Sb4SeS3I4 in Pm | r2SCAN+rVV10 (remark: doubtful: it includes the strain energy of another functional's geometry) | energy of mixing from SbSeI and SbSI in the Pnma structure 1.904 meV/atom